* Al7BN8 (Cm), Pd on Al's site, an ordered alloy, on the 4b site with 4 N neighbours at a mean 1.90 Å: DD-RSH-CAM Pd–N nearest-neighbour bond length for charge 0 2.03 Å, Pd displacement from the ideal lattice site, charge state 0 0.33 Å, Pd–N nearest-neighbour bond length for charge -1 2.12 Å, Pd displacement from the ideal lattice site, charge state -1 0.22 Å, Pd–N nearest-neighbour bond length for charge -2 2.10 Å, Pd displacement from the ideal lattice site, charge state -2 0.44 Å
* ordered In₀.₁₂₅Al₀.₈₇₅N (Cm, monoclinic), In-site Pd (Pd_In), an ordered alloy: DD-RSH-CAM Pd–N nearest-neighbour bond length for charge +2 1.93 Å, Pd displacement from the ideal lattice site, charge state +2 0.07 Å, Pd–N nearest-neighbour bond length for charge +1 1.96 Å, Pd displacement from the ideal lattice site, charge state +1 0.04 Å, Pd–N nearest-neighbour bond length for charge 0 2.06 Å, Pd displacement from the ideal lattice site, charge state 0 0.00 Å